| Compound | Space group | Method | Result |
|---|---|---|---|
| Sr2Rh3PtGa4 | P-4m2, #115 | DFT (r2SCAN) | field gradient Vzz (Pt) 25.5 ×10²¹ V/m²; field gradient's asymmetry (Pt) 0.00 |
| BaAuF6 | P-1, #2 | DFT (r2SCAN) | field gradient Vzz (Au) -24.7 ×10²¹ V/m²; field gradient's asymmetry (Au) 0.12 |
| Sc4FePt | C2/c | DFT (r2SCAN) | field gradient Vzz (Pt) 9.03 ×10²¹ V/m²; field gradient's asymmetry (Pt) 0.47 |
| BaPtAl9 | P63/mmc, #194 | DFT (r2SCAN) | field gradient Vzz (Pt) -3.31 ×10²¹ V/m²; field gradient's asymmetry (Pt) 0.00 |
| ScHf2AuN | P4/mmm, #123 | DFT (r2SCAN) | field gradient Vzz (Hf) -34.4 ×10²¹ V/m²; field gradient's asymmetry (Hf) 0.28 |
| AuNbS2 | P63/mmc, #194 | DFT (r2SCAN) | field gradient Vzz (Au) -40.7 ×10²¹ V/m²; field gradient's asymmetry (Au) 0.00; quadrupole coupling size (Au) 538 MHz; highest NQR line (Au) 269 MHz |
| CsPaOsO6 | Imma, #74 | DFT (r2SCAN) | field gradient Vzz (Os) -17.3 ×10²¹ V/m²; field gradient's asymmetry (Os) 0.35; quadrupole coupling size (Os) 359 MHz; highest NQR line (Os) 183 MHz |
| FePd6Au2 | C2/m, #12 | DFT (r2SCAN) | field gradient Vzz (Au) -5.82 ×10²¹ V/m²; field gradient's asymmetry (Au) 0.16; quadrupole coupling size (Au) 77.0 MHz; highest NQR line (Au) 38.6 MHz |
| CsAgOsBr6 | P312, #149 | r2SCAN+rVV10 | field gradient Vzz (Os) -34.4 ×10²¹ V/m²; field gradient's asymmetry (Os) 0.00; quadrupole coupling size (Os) 714 MHz; highest NQR line (Os) 357 MHz; field gradient's asymmetry (Br) 0.36 |
| Co2Ni2Ir | C2/m, #12 | DFT (r2SCAN) | field gradient Vzz (Ir) -2.94 ×10²¹ V/m²; field gradient's asymmetry (Ir) 0.57; quadrupole coupling size (Ir) 57.9 MHz; highest NQR line (Ir) 30.5 MHz |
| Hf2Ni2Ir2ZnAl | P-4m2, #115 | DFT (r2SCAN) | field gradient Vzz (Ir) -0.94 ×10²¹ V/m²; field gradient's asymmetry (Ir) 0.82; quadrupole coupling size (Ir) 18.6 MHz; highest NQR line (Ir) 10.3 MHz |
| TiCo2Au | P4/mmm | DFT (r2SCAN) | field gradient Vzz (Ti) 0.10 ×10²¹ V/m²; quadrupole coupling size (Ti) 0.593 MHz; highest NQR line (Ti) 0.127 MHz; field gradient's asymmetry (Co) 0.47 |
| YAuIn2 | I4/mmm, #139 | DFT (r2SCAN) | field gradient Vzz (Au) -4.78 ×10²¹ V/m²; field gradient's asymmetry (Au) 0.00; quadrupole coupling size (Au) 63.2 MHz; highest NQR line (Au) 31.6 MHz |
| Zr2PtZn | Amm2, #38 | DFT (r2SCAN) | field gradient Vzz (Pt) 29.3 ×10²¹ V/m²; field gradient's asymmetry (Pt) 0.08 |
| PdPtZn6 | P4/mmm, #123 | DFT (r2SCAN) | field gradient Vzz (Pt) -1.77 ×10²¹ V/m²; field gradient's asymmetry (Pt) 0.00 |
| Zr3Rh2AuAl3 | P-62m, #189 | DFT (r2SCAN) | field gradient Vzz (Au) 26.5 ×10²¹ V/m²; field gradient's asymmetry (Au) 0.00; quadrupole coupling size (Au) 350 MHz; highest NQR line (Au) 175 MHz |